- rhombohedral RbKSn2F6 in R3, #146: DFT-LDA formation energy per atom -2.65 eV per atom
- orthorhombic YAsSe in Pnma, #62: r²SCAN formation energy per atom -1.66 eV per atom
- IrHg4 in Im-3m: r²SCAN formation energy per atom 0.03 eV per atom
- tetragonal Nb5Sb4 in I4/m, #87: r²SCAN formation energy per atom -0.37 eV per atom
- monoclinic K2Lu2HfO6 in C2/m, #12: r2SCAN+rVV10 formation energy per atom -3.27 eV per atom
- tetragonal ThPtSi3 in I4mm, #107: GGA-PBEsol formation energy per atom -0.84 eV per atom
- orthorhombic Hf3NbTc2Ge3 in Amm2, #38: GGA-PBEsol formation energy per atom -0.63 eV per atom
- monoclinic AuSiP in Cc, #9: r2SCAN+D4 formation energy per atom -0.25 eV per atom
- rhombohedral Sb4Te3 in R3m, #160: rev-vdW-DF2 formation energy per atom -0.06 eV per atom
- tetragonal Hf2GaSbPo2 in P-4m2, #115: r2SCAN+rVV10 formation energy per atom -0.53 eV per atom
- Na5LaW4O16 in I41/a: r²SCAN formation energy per atom -2.50 eV per atom
- CsCd4SnSb2 in P4/mmm: GGA-PBEsol formation energy per atom -0.15 eV per atom
- cubic Rh3InN in Pm-3m, #221: GGA-PBEsol formation energy per atom -0.09 eV per atom
- hexagonal Y3Sc3ReTe2 in P-62m, #189: r²SCAN formation energy per atom -0.79 eV per atom
- CaAg2CdCl6 in R-3: r2SCAN+rVV10 formation energy per atom -1.51 eV per atom
- orthorhombic Na2Pd3Ge5 in Ibam, #72: r²SCAN formation energy per atom -0.30 eV per atom
- orthorhombic La2NiPt in Amm2, #38: r²SCAN formation energy per atom -0.76 eV per atom
- rhombohedral RbNaSn2F6 in R-3, #148: r2SCAN+rVV10 formation energy per atom -2.54 eV per atom
- tetragonal Cd2GeTe4 in I-42m, #121: r2SCAN+rVV10 formation energy per atom -0.29 eV per atom
- cubic BaPb3S4 in Pm-3m, #221: r2SCAN+rVV10 formation energy per atom -1.10 eV per atom
- tetragonal CaTc2P2 in I4/mmm, #139: GGA-PBEsol formation energy per atom -0.82 eV per atom
- tetragonal Th2Ni2SnBi in P-4m2, #115: r²SCAN formation energy per atom -0.65 eV per atom
- KSc(SO4)2 in P-3: r2SCAN+rVV10 formation energy per atom -2.25 eV per atom
- tetragonal RuZn3 in I4/mmm, #139: r²SCAN formation energy per atom -0.17 eV per atom